Simulation summary

wurtzite CoO(0001) with 5.7 bridging OH per nm² (a model of cobalt's native oxide) versus methylated amorphous SiO2 (a model of SiOCH), with 2.8 Si-CH3 and 1.4 OH per nm², initial uptake of bis(ethylcyclopentadienyl)ruthenium after the inhibitor acetylacetone (enol) (100 Pa; a full layer wherever it stays), precursor at 10 Pa
functional: transition-state theory on HSE06-D3(BJ)//r2SCAN+rVV10 (no better than guessing on published processes)
remark: r2SCAN+rVV10 missed its lab check on sticking probabilities; first steps on ideal surfaces, not a film's selectivity; one patch of a glass that a learned potential made; the slab may have a lower form; this approach missed its lab check on selectivity; uptake on SiOCH may be too high; uptake on oxidised Co is rough
orders of magnitude in uptake-rate ratio, oxidized Co over SiOCH, at 250 °C: -13.3
orders of magnitude in uptake-rate ratio, oxidized Co over SiOCH, at 350 °C: -11.9